| Compound | Space group | Functional | Remark | Result | measured |
|---|---|---|---|---|---|
| BaSrGa4O8 | Imm2 | DFT-r2SCAN | - | phonon cut-off frequency ν_max 819 1/cm; highest zone-centre LO frequency 819 1/cm; average phonon frequency 340 1/cm; θ_D (from mean phonon frequency) 652 K; max. phononic bandgap width 48 1/cm; vibrational energy at 0 K 63.2 meV per atom | - |
| sodium palladium chloride Na2PdCl4 | P4/ncc | DFT-r2SCAN | - | phonon cut-off frequency ν_max 333 1/cm; highest zone-centre LO frequency 332 1/cm; average phonon frequency 164 1/cm; θ_D (from mean phonon frequency) 314 K; max. phononic bandgap width 30 1/cm; vibrational energy at 0 K 30.4 meV per atom | - |
| orthorhombic LaLuO3 | - | DFT-r2SCAN | - | phonon cut-off frequency ν_max 633 1/cm; average phonon frequency 274 1/cm; θ_D (from mean phonon frequency) 526 K; max. phononic bandgap width 54 1/cm; vibrational energy at 0 K 51.0 meV per atom; heat capacity per unit mass at constant volume and 298 K 0.290 J/(g K) | - |
| barium platinum titanium oxide Ba4PtTi2O10 | Cmce | DFT-r2SCAN | - | phonon cut-off frequency ν_max 807 1/cm; highest zone-centre LO frequency 806 1/cm; average phonon frequency 303 1/cm; θ_D (from mean phonon frequency) 581 K; max. phononic bandgap width 33 1/cm; vibrational energy at 0 K 56.3 meV per atom | - |
| Sr2NdTaO6 | P21/c | DFT-r2SCAN | - | phonon cut-off frequency ν_max 780 1/cm; average phonon frequency 288 1/cm; θ_D (from mean phonon frequency) 553 K; max. phononic bandgap width 105 1/cm; vibrational energy at 0 K 53.6 meV per atom; heat capacity per unit mass at constant volume and 298 K 0.346 J/(g K) | - |
| As2O2Cl6 | P21/c | r2SCAN+rVV10 | - | phonon cut-off frequency ν_max 784 1/cm; average phonon frequency 258 1/cm; θ_D (from mean phonon frequency) 495 K; max. phononic bandgap width 170 1/cm; vibrational energy at 0 K 48.0 meV per atom; heat capacity per unit mass at constant volume and 298 K 0.534 J/(g K) | - |
| inverse spinel Zn2SnO4 | Imma | DFT-r2SCAN | - | phonon cut-off frequency ν_max 667 1/cm; highest zone-centre LO frequency 667 1/cm; average phonon frequency 337 1/cm; θ_D (from mean phonon frequency) 646 K; max. phononic bandgap width 0 1/cm; vibrational energy at 0 K 62.6 meV per atom | - |
| strontium copper ruthenium oxide Sr6CuRu2O12 | C2/m | DFT-r2SCAN | - | phonon cut-off frequency ν_max 767 1/cm; highest zone-centre LO frequency 763 1/cm; average phonon frequency 287 1/cm; θ_D (from mean phonon frequency) 550 K; max. phononic bandgap width 20 1/cm; vibrational energy at 0 K 53.3 meV per atom | - |
| Zr2CN | P4/mmm | DFT-r2SCAN | - | phonon cut-off frequency ν_max 658 1/cm; average phonon frequency 354 1/cm; θ_D (from mean phonon frequency) 679 K; max. phononic bandgap width 115 1/cm; vibrational energy at 0 K 65.8 meV per atom; heat capacity per unit mass at constant volume and 298 K 0.369 J/(g K) | - |
| strontium rhodium oxide Sr2RhO4 | I41/acd | DFT-r2SCAN | may be too low, without LO-TO splitting | phonon cut-off frequency ν_max 659 1/cm | - |
| Ba7Ti(BO3)6 | R-3 | DFT-r2SCAN | - | phonon cut-off frequency ν_max 1348 1/cm; highest zone-centre LO frequency 1348 1/cm; average phonon frequency 446 1/cm; θ_D (from mean phonon frequency) 855 K; max. phononic bandgap width 175 1/cm; vibrational energy at 0 K 82.9 meV per atom | - |
| Sn3GeTe4 | R3m | r2SCAN+rVV10 | may be too low, without LO-TO splitting | phonon cut-off frequency ν_max 153 1/cm | - |
| Bi2Fe4O9 | Pbam | r2SCAN+U | - | phonon cut-off frequency ν_max 830 1/cm; highest zone-centre LO frequency 830 1/cm; average phonon frequency 331 1/cm; θ_D (from mean phonon frequency) 636 K; max. phononic bandgap width 70 1/cm; vibrational energy at 0 K 61.6 meV per atom | - |
| PtSiS | Pca21 | DFT-r2SCAN | - | phonon cut-off frequency ν_max 485 1/cm; highest zone-centre LO frequency 485 1/cm; average phonon frequency 275 1/cm; θ_D (from mean phonon frequency) 528 K; max. phononic bandgap width 66 1/cm; vibrational energy at 0 K 51.2 meV per atom | - |
| NiTe | R-3m | r2SCAN+rVV10 | - | phonon cut-off frequency ν_max 250 1/cm; average phonon frequency 155 1/cm; θ_D (from mean phonon frequency) 297 K; max. phononic bandgap width 36 1/cm; vibrational energy at 0 K 28.8 meV per atom; heat capacity per unit mass at constant volume and 298 K 0.253 J/(g K) | - |
| Mg4P6ON12 | I-43m | DFT-r2SCAN | - | phonon cut-off frequency ν_max 1178 1/cm; highest zone-centre LO frequency 1178 1/cm; average phonon frequency 579 1/cm; θ_D (from mean phonon frequency) 1112 K; max. phononic bandgap width 33 1/cm; vibrational energy at 0 K 107.8 meV per atom | - |
| C12H10Li2O6 | C2/c | r2SCAN+rVV10 | - | phonon cut-off frequency ν_max 3592 1/cm; highest zone-centre LO frequency 3590 1/cm; average phonon frequency 1028 1/cm; θ_D (from mean phonon frequency) 1973 K; max. phononic bandgap width 1479 1/cm; vibrational energy at 0 K 191.3 meV per atom | - |
| Cr | Pm-3n | DFT-r2SCAN | - | phonon cut-off frequency ν_max 342 1/cm; average phonon frequency 254 1/cm; θ_D (from mean phonon frequency) 488 K; max. phononic bandgap width 0 1/cm; vibrational energy at 0 K 47.3 meV per atom; heat capacity per unit mass at constant volume and 298 K 0.422 J/(g K) | Cr (Im-3m): Debye temperature = 610 K |
| Ba2FeHfO6 | Fm-3m | r2SCAN+U | has imaginary modes; may be too low, without LO-TO splitting | phonon cut-off frequency ν_max 715 1/cm | - |
| barium calcium indium phosphide Ba2CaIn2P4 | C2/m | r2SCAN+rVV10 | - | phonon cut-off frequency ν_max 348 1/cm; highest zone-centre LO frequency 348 1/cm; average phonon frequency 163 1/cm; θ_D (from mean phonon frequency) 313 K; max. phononic bandgap width 0 1/cm; vibrational energy at 0 K 30.4 meV per atom | - |
| chromium zirconium oxide CrZrO4 | P2/c | r2SCAN+U | - | phonon cut-off frequency ν_max 796 1/cm; average phonon frequency 397 1/cm; θ_D (from mean phonon frequency) 762 K; max. phononic bandgap width 0 1/cm; vibrational energy at 0 K 73.9 meV per atom; heat capacity per unit mass at constant volume and 298 K 0.527 J/(g K) | - |
| BaNpO4(OH)·H2O | P-1 | DFT-r2SCAN | - | phonon cut-off frequency ν_max 3625 1/cm; highest zone-centre LO frequency 3625 1/cm; average phonon frequency 682 1/cm; θ_D (from mean phonon frequency) 1308 K; max. phononic bandgap width 1861 1/cm; vibrational energy at 0 K 126.8 meV per atom | - |
| BaCu(CO3)F2 | Pbcm | DFT-r2SCAN | - | phonon cut-off frequency ν_max 1571 1/cm; highest zone-centre LO frequency 1571 1/cm; average phonon frequency 423 1/cm; θ_D (from mean phonon frequency) 812 K; max. phononic bandgap width 295 1/cm; vibrational energy at 0 K 78.8 meV per atom | - |
| titanium tantalum carbide Ti3TaC4 | Pm-3m | DFT-r2SCAN | - | phonon cut-off frequency ν_max 838 1/cm; average phonon frequency 429 1/cm; θ_D (from mean phonon frequency) 823 K; max. phononic bandgap width 74 1/cm; vibrational energy at 0 K 79.7 meV per atom; heat capacity per unit mass at constant volume and 298 K 0.373 J/(g K) | - |